Relaxed structures from a DFT study of Ru at the Σ7 (321)[-111] symmetric tilt grain boundary in fcc Cu

They can include metastable forms and reference structures, such as a clean host or a free molecule. Learned potentials proposed many of the starting structures, and made any amorphous part.

A slab (Cu199Ru), relaxed in r2SCAN with the first 32 atoms held:
200
Lattice="8.2576 -3.8621 0 8.2576 7.7243 0 0 0 36.37" pbc="T T F"
Cu 4.974 -0.899 16.291
Cu 11.168 -0.899 16.291
Cu 9.103 2.963 16.291
Cu 15.297 2.963 16.291
Cu 6.921 -2.365 17.173
Cu 4.856 1.497 17.173
Cu 11.05 1.497 17.173
Cu 8.985 5.359 17.173
Cu 0.884 0.216 17.443
Cu 7.078 0.216 17.443
Cu 5.014 4.078 17.443
Cu 11.207 4.078 17.443
Cu 2.869 -1.207 17.562
Cu 9.063 -1.207 17.562
Cu 6.998 2.655 17.562
Cu 13.192 2.655 17.562
Cu 5.237 -0.889 18.631
Cu 11.431 -0.889 18.631
Cu 9.366 2.973 18.631
Cu 15.559 2.973 18.631
Cu 3.312 0.571 19.028
Cu 9.506 0.571 19.028
Cu 7.441 4.433 19.028
Cu 13.635 4.433 19.028
Cu 9.502 -2.153 19.629
Cu 7.438 1.709 19.629
Cu 13.631 1.709 19.629
Cu 11.566 5.571 19.629
Cu 7.442 -0.772 19.793
Cu 5.377 3.09 19.793
Cu 11.571 3.09 19.793
Cu 9.506 6.952 19.793
Cu 9.112 -2.842 6.508
Cu 7.048 1.021 6.508
Cu 13.241 1.021 6.508
Cu 11.177 4.883 6.508
Cu 2.886 -0.374 6.901
Cu 9.079 -0.374 6.9
Cu 7.015 3.488 6.901
Cu 13.208 3.488 6.901
Cu 4.951 -1.746 7.31
Cu 2.887 2.117 7.31
Cu 9.08 2.117 7.31
Cu 7.015 5.979 7.31
Cu 7.004 -3.139 7.754
Cu 4.939 0.723 7.754
Cu 11.132 0.723 7.755
Cu 9.068 4.585 7.754
Cu 6.991 -0.691 8.222
Cu 4.926 3.172 8.222
Cu 11.119 3.172 8.222
Cu 9.055 7.034 8.222
Cu 9.061 -2.031 8.762
Cu 6.996 1.831 8.762
Cu 13.19 1.831 8.763
Cu 11.126 5.692 8.763
Cu 2.886 0.46 9.226
Cu 9.079 0.46 9.226
Cu 7.015 4.322 9.226
Cu 13.208 4.322 9.226
Cu 4.956 -0.92 9.695
Cu 11.149 -0.92 9.695
Cu 9.085 2.943 9.695
Cu 15.278 2.943 9.695
Cu 7.017 -2.303 10.173
Cu 4.953 1.559 10.172
Cu 11.146 1.559 10.173
Cu 9.081 5.421 10.172
Cu 0.828 0.166 10.643
Cu 7.021 0.166 10.642
Cu 4.957 4.028 10.643
Cu 11.15 4.028 10.643
Cu 2.896 -1.209 11.13
Cu 9.089 -1.209 11.13
Cu 7.025 2.653 11.13
Cu 13.218 2.653 11.13
Cu 2.896 1.277 11.597
Cu 9.089 1.278 11.597
Cu 7.025 5.14 11.598
Cu 13.218 5.14 11.598
Cu 4.959 -0.094 12.08
Cu 11.153 -0.095 12.08
Cu 9.088 3.768 12.08
Cu 15.281 3.768 12.081
Cu 7.031 -1.478 12.573
Cu 4.967 2.384 12.573
Cu 11.16 2.384 12.574
Cu 9.095 6.246 12.573
Cu 9.09 -2.877 13.034
Cu 7.026 0.985 13.033
Cu 13.219 0.985 13.034
Cu 11.155 4.847 13.034
Cu 2.896 -0.373 13.523
Cu 9.089 -0.373 13.523
Cu 7.025 3.489 13.523
Cu 13.218 3.489 13.523
Cu 4.97 -1.743 13.963
Cu 2.906 2.119 13.963
Cu 9.099 2.119 13.963
Cu 7.035 5.98 13.964
Cu 7.026 -3.118 14.481
Cu 4.962 0.744 14.48
Cu 11.155 0.744 14.481
Cu 9.09 4.606 14.479
Cu 7.052 -0.683 15.02
Cu 4.987 3.179 15.02
Cu 11.18 3.179 15.02
Cu 9.116 7.041 15.02
Cu 9.081 -2.076 15.371
Cu 7.017 1.786 15.37
Cu 13.209 1.785 15.371
Cu 11.146 5.647 15.37
Cu 2.908 0.519 15.898
Cu 9.1 0.519 15.898
Cu 7.036 4.38 15.899
Cu 13.229 4.38 15.898
Cu 7.443 -3.176 20.477
Cu 5.381 0.687 20.479
Cu 11.573 0.686 20.479
Cu 9.508 4.548 20.475
Cu 5.397 -1.773 20.98
Cu 3.333 2.089 20.98
Cu 9.525 2.088 20.98
Cu 7.46 5.951 20.979
Cu 3.298 -0.411 21.388
Cu 9.492 -0.412 21.388
Cu 7.428 3.451 21.392
Cu 13.619 3.45 21.39
Cu 1.249 0.925 21.915
Cu 7.443 0.927 21.917
Cu 5.378 4.787 21.916
Cu 11.57 4.787 21.914
Cu 7.451 -1.52 22.344
Cu 11.578 2.34 22.347
Cu 9.513 6.199 22.341
Cu 5.387 2.341 22.35
Cu 5.368 -0.139 22.868
Cu 11.562 -0.14 22.869
Cu 9.496 3.721 22.867
Cu 15.69 3.723 22.866
Cu 3.312 1.234 23.337
Cu 9.505 1.231 23.341
Cu 7.439 5.096 23.339
Cu 13.632 5.094 23.335
Cu 3.303 -1.252 23.789
Cu 9.499 -1.25 23.793
Cu 7.434 2.61 23.8
Cu 13.627 2.613 23.791
Cu 1.246 0.12 24.283
Cu 7.434 0.125 24.292
Cu 5.372 3.988 24.292
Cu 11.565 3.985 24.287
Cu 7.434 -2.349 24.759
Cu 5.372 1.515 24.769
Cu 11.565 1.515 24.763
Cu 9.499 5.376 24.759
Cu 5.365 -0.975 25.244
Cu 3.306 2.888 25.245
Cu 9.497 2.887 25.246
Cu 7.435 6.753 25.245
Cu 3.308 0.394 25.718
Cu 9.496 0.398 25.735
Cu 7.433 4.26 25.727
Cu 13.626 4.264 25.722
Cu 9.491 -2.089 26.181
Cu 7.426 1.785 26.203
Cu 13.624 1.794 26.187
Cu 11.555 5.65 26.19
Cu 7.419 -0.695 26.677
Cu 5.371 3.176 26.68
Cu 11.559 3.176 26.677
Cu 9.495 7.034 26.675
Cu 7.418 -3.166 27.144
Cu 5.365 0.689 27.146
Cu 11.571 0.703 27.144
Cu 9.487 4.559 27.136
Cu 5.334 -1.803 27.614
Cu 3.299 2.048 27.598
Cu 9.467 2.081 27.621
Cu 7.406 5.928 27.609
Cu 3.264 -0.461 28.148
Cu 7.399 3.406 28.148
Cu 13.59 3.407 28.144
Ru 9.474 -0.456 28.2
Cu 1.2 0.924 28.625
Cu 7.396 0.956 28.649
Cu 5.357 4.824 28.612
Cu 11.533 4.818 28.611
Cu 7.396 -1.523 29.097
Cu 5.356 2.358 29.066
Cu 11.556 2.366 29.073
Cu 9.477 6.197 29.064
Cu 5.332 -0.141 29.48
Cu 11.583 -0.111 29.508
Cu 9.482 3.733 29.473
Cu 15.661 3.715 29.476
Cu 3.304 1.278 29.854
Cu 9.525 1.287 29.937
Cu 7.445 5.112 29.87
Cu 13.622 5.104 29.877

A slab (Cu199Ru, net moment 0.5 μB), relaxed in r2SCAN with the first 32 atoms held:
200
Lattice="8.2576 -3.8621 0 8.2576 7.7243 0 0 0 36.37" pbc="T T F"
Cu 4.974 -0.899 16.291
Cu 11.168 -0.899 16.291
Cu 9.103 2.963 16.291
Cu 15.297 2.963 16.291
Cu 6.921 -2.365 17.173
Cu 4.856 1.497 17.173
Cu 11.05 1.497 17.173
Cu 8.985 5.359 17.173
Cu 0.884 0.216 17.443
Cu 7.078 0.216 17.443
Cu 5.014 4.078 17.443
Cu 11.207 4.078 17.443
Cu 2.869 -1.207 17.562
Cu 9.063 -1.207 17.562
Cu 6.998 2.655 17.562
Cu 13.192 2.655 17.562
Cu 5.237 -0.889 18.631
Cu 11.431 -0.889 18.631
Cu 9.366 2.973 18.631
Cu 15.559 2.973 18.631
Cu 3.312 0.571 19.028
Cu 9.506 0.571 19.028
Cu 7.441 4.433 19.028
Cu 13.635 4.433 19.028
Cu 9.502 -2.153 19.629
Cu 7.438 1.709 19.629
Cu 13.631 1.709 19.629
Cu 11.566 5.571 19.629
Cu 7.442 -0.772 19.793
Cu 5.377 3.09 19.793
Cu 11.571 3.09 19.793
Cu 9.506 6.952 19.793
Cu 9.113 -2.841 6.508
Cu 7.049 1.02 6.508
Cu 13.242 1.021 6.508
Cu 11.178 4.883 6.509
Cu 2.887 -0.374 6.902
Cu 9.08 -0.374 6.901
Cu 7.015 3.488 6.9
Cu 13.209 3.488 6.901
Cu 4.952 -1.746 7.311
Cu 2.888 2.117 7.31
Cu 9.081 2.116 7.31
Cu 7.016 5.979 7.31
Cu 7.005 -3.139 7.754
Cu 4.94 0.723 7.754
Cu 11.133 0.723 7.754
Cu 9.069 4.585 7.754
Cu 6.992 -0.69 8.222
Cu 4.927 3.172 8.222
Cu 11.12 3.172 8.222
Cu 9.056 7.034 8.222
Cu 9.062 -2.032 8.763
Cu 6.997 1.83 8.762
Cu 13.19 1.83 8.763
Cu 11.126 5.693 8.763
Cu 2.887 0.46 9.226
Cu 9.08 0.46 9.226
Cu 7.016 4.322 9.225
Cu 13.209 4.322 9.226
Cu 4.956 -0.919 9.695
Cu 11.15 -0.919 9.695
Cu 9.085 2.943 9.695
Cu 15.279 2.943 9.695
Cu 7.017 -2.303 10.171
Cu 4.953 1.56 10.172
Cu 11.146 1.559 10.173
Cu 9.082 5.421 10.173
Cu 0.828 0.165 10.643
Cu 7.022 0.166 10.642
Cu 4.957 4.028 10.643
Cu 11.151 4.028 10.643
Cu 2.896 -1.209 11.13
Cu 9.09 -1.209 11.13
Cu 7.025 2.653 11.13
Cu 13.219 2.653 11.13
Cu 2.896 1.278 11.598
Cu 9.09 1.278 11.598
Cu 7.025 5.14 11.597
Cu 13.218 5.14 11.597
Cu 4.96 -0.094 12.08
Cu 11.153 -0.094 12.081
Cu 9.089 3.768 12.081
Cu 15.282 3.768 12.08
Cu 7.032 -1.478 12.573
Cu 4.968 2.384 12.573
Cu 11.161 2.384 12.573
Cu 9.096 6.246 12.574
Cu 9.091 -2.877 13.033
Cu 7.027 0.985 13.033
Cu 13.22 0.985 13.034
Cu 11.155 4.848 13.033
Cu 2.897 -0.373 13.524
Cu 9.09 -0.372 13.523
Cu 7.026 3.489 13.523
Cu 13.219 3.49 13.523
Cu 4.971 -1.743 13.962
Cu 2.906 2.118 13.963
Cu 9.1 2.119 13.963
Cu 7.035 5.981 13.963
Cu 7.027 -3.118 14.482
Cu 4.962 0.745 14.481
Cu 11.155 0.744 14.481
Cu 9.091 4.606 14.482
Cu 7.052 -0.683 15.021
Cu 4.987 3.179 15.02
Cu 11.181 3.179 15.02
Cu 9.117 7.041 15.02
Cu 9.082 -2.076 15.37
Cu 7.017 1.786 15.37
Cu 13.21 1.787 15.37
Cu 11.146 5.648 15.371
Cu 2.907 0.519 15.899
Cu 9.1 0.519 15.898
Cu 7.036 4.38 15.897
Cu 13.23 4.381 15.898
Cu 7.445 -3.175 20.479
Cu 5.379 0.689 20.478
Cu 11.574 0.687 20.478
Cu 9.51 4.549 20.48
Cu 5.398 -1.772 20.978
Cu 3.333 2.091 20.98
Cu 9.527 2.09 20.98
Cu 7.461 5.95 20.982
Cu 3.294 -0.412 21.385
Cu 9.49 -0.41 21.387
Cu 7.427 3.451 21.388
Cu 13.62 3.452 21.385
Cu 1.249 0.928 21.917
Cu 7.442 0.929 21.916
Cu 5.378 4.789 21.918
Cu 11.572 4.789 21.915
Cu 7.452 -1.52 22.347
Cu 11.581 2.341 22.348
Cu 9.513 6.203 22.349
Cu 5.387 2.343 22.35
Cu 5.367 -0.139 22.863
Cu 11.561 -0.138 22.868
Cu 9.496 3.721 22.869
Cu 15.691 3.724 22.867
Cu 3.314 1.235 23.333
Cu 9.503 1.234 23.334
Cu 7.438 5.095 23.341
Cu 13.636 5.098 23.332
Cu 9.5 -1.252 23.792
Cu 3.306 -1.247 23.79
Cu 7.433 2.615 23.798
Cu 13.631 2.615 23.789
Cu 1.246 0.125 24.29
Cu 7.434 0.125 24.287
Cu 5.373 3.987 24.297
Cu 11.567 3.992 24.285
Cu 7.44 -2.344 24.761
Cu 5.372 1.513 24.761
Cu 11.565 1.52 24.762
Cu 9.502 5.377 24.763
Cu 5.37 -0.975 25.241
Cu 3.304 2.886 25.245
Cu 9.498 2.891 25.245
Cu 7.44 6.752 25.247
Cu 3.301 0.403 25.716
Cu 9.481 0.398 25.717
Cu 7.441 4.26 25.733
Cu 13.631 4.265 25.716
Cu 9.491 -2.073 26.195
Cu 7.418 1.787 26.194
Cu 13.64 1.795 26.189
Cu 11.556 5.662 26.186
Cu 7.425 -0.691 26.679
Cu 5.38 3.163 26.687
Cu 11.559 3.208 26.675
Cu 9.496 7.043 26.682
Cu 7.428 -3.169 27.141
Cu 5.354 0.683 27.142
Cu 9.492 4.57 27.147
Ru 11.553 0.71 27.214
Cu 5.337 -1.811 27.609
Cu 3.27 2.032 27.63
Cu 9.436 2.093 27.608
Cu 7.411 5.922 27.622
Cu 3.27 -0.461 28.136
Cu 13.596 3.407 28.137
Cu 9.443 -0.468 28.157
Cu 7.393 3.407 28.169
Cu 7.401 0.949 28.621
Cu 1.216 0.955 28.629
Cu 11.538 4.826 28.625
Cu 5.371 4.821 28.661
Cu 7.409 -1.526 29.064
Cu 5.356 2.329 29.078
Cu 11.559 2.39 29.116
Cu 9.497 6.223 29.075
Cu 5.356 -0.156 29.472
Cu 11.553 -0.18 29.544
Cu 9.487 3.741 29.481
Cu 15.677 3.718 29.472
Cu 9.516 1.269 29.846
Cu 3.329 1.208 29.89
Cu 7.475 5.121 29.89
Cu 13.64 5.096 29.874

A slab (Cu199Ru, net moment 0.9 μB), relaxed in r2SCAN with the first 32 atoms held:
200
Lattice="8.2576 -3.8621 0 8.2576 7.7243 0 0 0 36.37" pbc="T T F"
Cu 4.974 -0.899 16.291
Cu 11.168 -0.899 16.291
Cu 9.103 2.963 16.291
Cu 15.297 2.963 16.291
Cu 6.921 -2.365 17.173
Cu 4.856 1.497 17.173
Cu 11.05 1.497 17.173
Cu 8.985 5.359 17.173
Cu 0.884 0.216 17.443
Cu 7.078 0.216 17.443
Cu 5.014 4.078 17.443
Cu 11.207 4.078 17.443
Cu 2.869 -1.207 17.562
Cu 9.063 -1.207 17.562
Cu 6.998 2.655 17.562
Cu 13.192 2.655 17.562
Cu 5.237 -0.889 18.631
Cu 11.431 -0.889 18.631
Cu 9.366 2.973 18.631
Cu 15.559 2.973 18.631
Cu 3.312 0.571 19.028
Cu 9.506 0.571 19.028
Cu 7.441 4.433 19.028
Cu 13.635 4.433 19.028
Cu 9.502 -2.153 19.629
Cu 7.438 1.709 19.629
Cu 13.631 1.709 19.629
Cu 11.566 5.571 19.629
Cu 7.442 -0.772 19.793
Cu 5.377 3.09 19.793
Cu 11.571 3.09 19.793
Cu 9.506 6.952 19.793
Cu 9.113 -2.841 6.508
Cu 7.047 1.021 6.508
Cu 13.241 1.021 6.508
Cu 11.177 4.883 6.508
Cu 2.886 -0.374 6.9
Cu 9.079 -0.375 6.901
Cu 7.014 3.488 6.902
Cu 13.208 3.488 6.9
Cu 4.951 -1.745 7.31
Cu 2.886 2.117 7.31
Cu 9.079 2.116 7.311
Cu 7.015 5.979 7.31
Cu 7.004 -3.139 7.754
Cu 4.939 0.723 7.754
Cu 11.132 0.723 7.755
Cu 9.068 4.585 7.754
Cu 6.99 -0.69 8.222
Cu 4.926 3.172 8.222
Cu 11.119 3.172 8.222
Cu 9.055 7.034 8.222
Cu 9.061 -2.032 8.763
Cu 6.996 1.83 8.763
Cu 13.189 1.831 8.763
Cu 11.125 5.693 8.763
Cu 2.886 0.459 9.225
Cu 9.079 0.459 9.226
Cu 7.014 4.322 9.226
Cu 13.208 4.322 9.225
Cu 4.956 -0.919 9.696
Cu 11.149 -0.92 9.695
Cu 9.084 2.943 9.695
Cu 15.278 2.943 9.695
Cu 7.017 -2.303 10.172
Cu 4.952 1.559 10.172
Cu 11.145 1.559 10.172
Cu 9.081 5.421 10.172
Cu 0.828 0.166 10.643
Cu 7.021 0.165 10.643
Cu 4.956 4.028 10.642
Cu 11.15 4.028 10.642
Cu 2.896 -1.209 11.13
Cu 9.089 -1.209 11.13
Cu 7.024 2.653 11.13
Cu 13.218 2.653 11.129
Cu 2.896 1.277 11.598
Cu 9.089 1.278 11.598
Cu 7.025 5.139 11.598
Cu 13.218 5.139 11.597
Cu 4.959 -0.094 12.081
Cu 11.152 -0.094 12.08
Cu 9.088 3.768 12.081
Cu 15.281 3.768 12.08
Cu 7.031 -1.479 12.573
Cu 4.967 2.384 12.573
Cu 11.16 2.384 12.573
Cu 9.096 6.246 12.573
Cu 9.09 -2.877 13.033
Cu 7.026 0.985 13.034
Cu 13.219 0.985 13.033
Cu 11.155 4.847 13.033
Cu 2.896 -0.373 13.523
Cu 9.089 -0.373 13.524
Cu 7.025 3.489 13.524
Cu 13.218 3.489 13.523
Cu 4.97 -1.743 13.963
Cu 2.905 2.119 13.963
Cu 9.099 2.119 13.963
Cu 7.034 5.981 13.963
Cu 7.026 -3.119 14.48
Cu 4.961 0.744 14.481
Cu 11.154 0.744 14.481
Cu 9.09 4.606 14.482
Cu 7.052 -0.684 15.02
Cu 4.987 3.179 15.02
Cu 11.18 3.179 15.02
Cu 9.116 7.041 15.02
Cu 9.08 -2.077 15.371
Cu 7.016 1.785 15.371
Cu 13.209 1.785 15.37
Cu 11.146 5.648 15.37
Cu 2.907 0.519 15.898
Cu 9.1 0.519 15.899
Cu 7.035 4.381 15.898
Cu 13.229 4.381 15.897
Cu 7.444 -3.175 20.478
Cu 5.381 0.687 20.478
Cu 11.573 0.686 20.478
Cu 9.508 4.549 20.478
Cu 5.398 -1.773 20.978
Cu 3.334 2.088 20.981
Cu 9.527 2.09 20.981
Cu 7.462 5.951 20.979
Cu 3.3 -0.412 21.389
Cu 9.492 -0.412 21.39
Cu 7.427 3.45 21.387
Cu 13.622 3.449 21.387
Cu 1.251 0.926 21.917
Cu 7.444 0.927 21.914
Cu 5.377 4.786 21.915
Cu 11.572 4.786 21.913
Cu 7.454 -1.52 22.347
Cu 11.582 2.339 22.348
Cu 9.516 6.202 22.347
Cu 5.389 2.34 22.351
Cu 5.37 -0.14 22.866
Cu 11.564 -0.144 22.87
Cu 9.498 3.721 22.867
Cu 15.695 3.72 22.866
Cu 3.315 1.232 23.339
Cu 9.508 1.232 23.335
Cu 7.439 5.091 23.331
Cu 13.635 5.093 23.329
Cu 3.306 -1.251 23.791
Cu 9.504 -1.252 23.798
Cu 7.437 2.611 23.794
Cu 13.63 2.609 23.79
Cu 1.25 0.124 24.295
Cu 7.442 0.125 24.287
Cu 5.375 3.984 24.293
Cu 11.566 3.983 24.287
Cu 7.44 -2.351 24.756
Cu 5.376 1.508 24.768
Cu 11.57 1.511 24.763
Cu 9.5 5.375 24.759
Cu 5.368 -0.976 25.237
Cu 9.504 2.887 25.247
Cu 7.439 6.746 25.241
Cu 3.309 2.885 25.253
Cu 3.31 0.396 25.731
Cu 9.504 0.398 25.723
Cu 7.438 4.259 25.721
Cu 13.624 4.255 25.71
Cu 9.496 -2.078 26.203
Cu 7.433 1.788 26.195
Cu 13.633 1.79 26.191
Cu 11.557 5.648 26.185
Cu 7.433 -0.683 26.659
Cu 5.375 3.166 26.68
Cu 11.571 3.171 26.678
Cu 9.501 7.031 26.682
Cu 7.425 -3.188 27.128
Cu 11.572 0.696 27.14
Cu 9.496 4.553 27.138
Cu 5.372 0.684 27.156
Cu 5.338 -1.819 27.599
Cu 3.291 2.053 27.617
Cu 9.481 2.06 27.61
Cu 7.412 5.921 27.613
Cu 3.284 -0.466 28.147
Cu 9.503 -0.447 28.142
Cu 7.41 3.414 28.137
Cu 13.601 3.4 28.153
Cu 1.243 0.934 28.641
Cu 7.428 0.98 28.637
Cu 5.359 4.813 28.614
Cu 11.541 4.813 28.604
Ru 7.407 -1.535 29.045
Cu 5.374 2.345 29.073
Cu 11.562 2.347 29.067
Cu 9.494 6.198 29.07
Cu 5.348 -0.136 29.501
Cu 11.576 -0.142 29.474
Cu 9.498 3.712 29.47
Cu 15.689 3.69 29.5
Cu 9.536 1.237 29.871
Cu 3.33 1.256 29.878
Cu 7.463 5.09 29.877
Cu 13.614 5.083 29.913
